Computed values

bare TiN(100) slab, reaction Ru(dmbd)(CO)3 → Ru(CO)3* + dmbd* (Ru(dmbd)(CO)3 = tricarbonyl(2,3-dimethylbutadiene)ruthenium) at a full inhibitor layer of butylphosphonic acid (bound by BuPO3H2 → PC4H10O3* + ½ H2; 5.6 per nm²), 1.78 nm² of surface per supercell | optB88-vdW//r2SCAN+rVV10 (remark: not checked against measurements; a structure isn't fully relaxed; a surface atom is drawn up, over an unknown barrier; from a constrained structure, not a true saddle; its electronic state is in doubt; the inhibitors move aside, over an unknown barrier) | transition-state energy (relative to the separated reactants) 9.03 eV | activation barrier (from the adsorbed state) 9.63 eV | shift of the transition-state energy by the inhibitor (inhibited less uninhibited surface, each at its best site) 9.95 eV
hydrogen-free a-SiOC containing 9 at.% carbon (Si42C10O64 cell), reaction Si-C + H2 → Si-H + H-C of one molecule with one Si-C bond, lowest value found among bonds of this type | r2SCAN on r2SCAN+rVV10 geometries (remark: barely checked against measurements; the glass is a bond-switching model; probably about 0.2 eV too low, to judge by coupled cluster on molecules) | transition-state energy (relative to the free gas and the empty glass) 1.55 eV
clean (0001) surface of ruthenium, reaction Ru(EtCp)2 → C14H17Ru* + H* (by C-H scission; Ru(EtCp)2 = bis(ethylcyclopentadienyl)ruthenium) at a full inhibitor layer of diethyl disulfide (bound by Et2S2 → 2 C2H5S*; 2.5 per nm²), less one molecule per cell,, 1.57 nm² of surface per supercell | optB88-vdW//r2SCAN+rVV10 (remark: not checked against measurements) | transition-state energy (relative to the separated reactants) -0.63 eV | activation barrier (from the adsorbed state) 0.63 eV | shift of the transition-state energy by the inhibitor (inhibited less uninhibited surface, each at its best site) 1.05 eV | reaction energy (from the separated reactants to the adsorbed products) -1.45 eV
clean (110) surface of tungsten, reaction WCl5 → WCl4* + Cl* at a full inhibitor layer of acetic acid (bound by AcOH → C2H3O2* + ½ H2; 7.4 per nm²), 1.48 nm² of surface per supercell | optB88-vdW//r2SCAN+rVV10 (remark: not checked against measurements; from a constrained structure, not a true saddle) | transition-state energy (relative to the separated reactants) 3.99 eV
amorphous SiBCN with 8 at.% H (Si28B24N54C8H10 model), reaction Si-N + H2O → Si-OH + H-N of one molecule with one Si-N bond, one typical site with d(Si–N) = 1.74 Å, CN(attacked Si) = 4 N, CN(leaving N) = 1 B + 2 Si, angles at N = 116° and 121° to this bond | PBE0-D3(BJ) on r2SCAN+rVV10 geometries (remark: barely checked against measurements; the glass is a bond-switching model; other bonds change too; this glass's gap and easiest reactions may be those of defects; probably about 0.2 eV too low, to judge by coupled cluster on molecules; the attacked bond doesn't fully break) | transition-state energy (relative to the free gas and the empty glass) 1.25 eV | activation barrier (from the molecule's lowest state beside the bond) 1.18 eV
amorphous Al2O3 surface with an OH density of 7.2 nm⁻², reaction [C8H17S]* + MoCl5 → Cl* + [C8H17S]MoCl4 at a full inhibitor layer of 1-octanethiol (bound by OctSH + OH* → C8H17S* + H2O; 4.5 per nm²), less one molecule per cell,, 1.11 nm² of surface per supercell | optB88-vdW//r2SCAN+rVV10 (remark: not checked against measurements; from a constrained structure, not a true saddle; one patch of a glass that a learned potential made; the slab has a lower form; the true top may be higher) | transition-state energy (relative to the separated reactants) -0.66 eV | activation barrier (from the adsorbed state) 0.66 eV
a-WO3 surface (4.1 OH nm⁻²) representing the native oxide of tungsten, reaction [C2H3O2]* + Ru(tmm)(CO)3 → [C2H3O2]Ru(tmm)(CO)2* + CO (Ru(tmm)(CO)3 = tricarbonyl(trimethylenemethane)ruthenium) at a full inhibitor layer of acetic acid (bound by AcOH + OH* → C2H3O2* + H2O; 3.4 per nm²), 1.46 nm² of surface per supercell | optB88-vdW//r2SCAN+rVV10 (remark: not checked against measurements; an unconfirmed saddle; one patch of a glass that a learned potential made) | transition-state energy (relative to the separated reactants) 0.98 eV | activation barrier (from the adsorbed state) 1.95 eV
bare Mo(110), reaction MoOCl4 → MoCl4* + O* at a full inhibitor layer of butylphosphonic acid (bound by BuPO3H2 → PC4H10O3* + ½ H2; 5.9 per nm²), 1.54 nm² cell | r2SCAN+rVV10 (remark: not checked against measurements; its electronic state is in doubt; other bonds change too; the inhibitors move aside, over an unknown barrier; the top may be a constrained point on the way into the layer) | transition-state energy (relative to the separated reactants) 6.39 eV | shift of the transition-state energy by the inhibitor (inhibited less uninhibited surface, each at its best site) 12.67 eV
carbon-doped oxide (SiCOH) with two CH3 for every three Si (amorphous Si27C18O45H54 model), reaction Si-O + CH3OH → Si-OCH3 + H-O of one molecule with one Si-O bond, site-averaged over 3 representative bonds | r2SCAN on r2SCAN+rVV10 geometries (remark: barely checked against measurements; the glass is a bond-switching model; probably about 0.2 eV too low, to judge by coupled cluster on molecules) | transition-state energy (relative to the free gas and the empty glass) 1.64 eV | activation barrier (from the molecule's lowest state beside the bond) 1.83 eV
non-crystalline HfO2, reaction Hf-O + H2 → Hf-H + H-O of one molecule with one Hf-O bond, for one 2 Å bond chosen as representative, with 5 O around the Hf under attack and 4 Hf around the leaving O, at 102°, 108° and 123° to the bond | rev-vdW-DF2 on r2SCAN+rVV10 geometries (remark: barely checked against measurements; a learned potential made the glass; other bonds change too; probably about 0.2 eV too low, to judge by coupled cluster on molecules; the search is unsure in glasses with a metal; the attacked bond doesn't fully break; a higher saddle may lie on the way) | transition-state energy (relative to the free gas and the empty glass) 2.04 eV
a-SiCN:H (39 at.% H, Si36N22C28H54), reaction Si-CH3 + CH3OH → Si-OCH3 + CH4 of one molecule with one Si-CH3 bond, site selected as typical, Si–C distance 1.87 Å, first shell of 1 N and 3 C for the attacked Si, 3 H and 1 Si for the leaving C, Si–C–neighbor angles 111°, 111°, 112° | PBE0-D3(BJ) on r2SCAN+rVV10 geometries (remark: barely checked against measurements; the glass is a bond-switching model; probably about 0.2 eV too low, to judge by coupled cluster on molecules) | transition-state energy (relative to the free gas and the empty glass) 1.95 eV | activation barrier (from the molecule's lowest state beside the bond) 2.53 eV
amorphous SiO2 surface with an OH density of 4.1 nm⁻², reaction O-H* + RuO4 → O-RuO3(OH)* at a full inhibitor layer of 2,2,6,6-tetramethyl-3,5-heptanedione (enol) (bound by Hthd + OH* → C11H19O2* + H2O; 1.4 per nm²), 1.45 nm² of surface per supercell | optB88-vdW//r2SCAN+rVV10 (remark: not checked against measurements; one patch of a glass that a learned potential made; the reference layer relaxed to a lower form; the slab has a lower form) | transition-state energy (relative to the separated reactants) 0.88 eV | activation barrier (from the adsorbed state) 1.42 eV | shift of the transition-state energy by the inhibitor (inhibited less uninhibited surface, each at its best site) 0.35 eV | reaction energy (from the separated reactants to the adsorbed products) 0.49 eV
amorphous Si3N4 surface with 4.3 NH2 nm⁻² and 4.3 NH nm⁻², reaction Ru(tmm)(CO)3 → Ru(tmm)(CO)2* + CO (Ru(tmm)(CO)3 = tricarbonyl(trimethylenemethane)ruthenium) at a full inhibitor layer of trichloro(propyl)silane (bound by Si(nPr)Cl3 + H* → SiC3H7Cl2* + HCl; 2.6 per nm²), 1.16 nm² of surface per supercell | r2SCAN+rVV10 (remark: not checked against measurements; a higher saddle may lie on the way; from a constrained structure, not a true saddle; its edge-sharing tetrahedra may be unusually reactive; one patch of a glass that a learned potential made; the slab has a lower form) | transition-state energy (relative to the separated reactants) 1.92 eV | activation barrier (from the adsorbed state) 2.54 eV | shift of the transition-state energy by the inhibitor (inhibited less uninhibited surface, each at its best site) 1.00 eV
amorphous TiO2 surface with an OH density of 4.1 nm⁻², reaction Ru(tmm)(CO)3 → Ru(tmm)(CO)2* + CO (Ru(tmm)(CO)3 = tricarbonyl(trimethylenemethane)ruthenium) at a full inhibitor layer of aniline (bound by aniline + OH* → C6H6N* + H2O; 2.7 per nm²), less one molecule per cell,, 1.46 nm² of surface per supercell | optB88-vdW//r2SCAN+rVV10 (remark: not checked against measurements; an unconfirmed saddle; one patch of a glass that a learned potential made) | transition-state energy (relative to the separated reactants) 0.56 eV | activation barrier (from the adsorbed state) 1.47 eV | shift of the transition-state energy by the inhibitor (inhibited less uninhibited surface, each at its best site) -0.16 eV
hydroxylated m-ZrO2(-111) surface (4.5 bridging OH/nm²), reaction O-H* + HfCl4 → O-HfCl3* + HCl at a full inhibitor layer of acetylacetone (enol) (bound by Hacac + OH* → C5H7O2* + H2O; 3.0 per nm²), 1.33 nm² of surface per supercell | r2SCAN+rVV10 (remark: not checked against measurements; from a constrained structure, not a true saddle) | transition-state energy (relative to the separated reactants) 0.02 eV | activation barrier (from the adsorbed state) 0.39 eV | shift of the transition-state energy by the inhibitor (inhibited less uninhibited surface, each at its best site) 2.38 eV
clean (111) surface of copper, reaction HfCp(NMe2)3 → C11H22HfN3* + H* (by C-H scission; HfCp(NMe2)3 = (cyclopentadienyl)tris(dimethylamido)hafnium) at a full inhibitor layer of iodoethane (bound by EtI → C2H5* + I*; 2.7 per nm²), 1.48 nm² of surface per supercell | r2SCAN+rVV10 (remark: not checked against measurements; an unconfirmed saddle; the inhibitors move aside, over an unknown barrier) | transition-state energy (relative to the separated reactants) 0.06 eV | activation barrier (from the adsorbed state) 0.88 eV | shift of the transition-state energy by the inhibitor (inhibited less uninhibited surface, each at its best site) 0.71 eV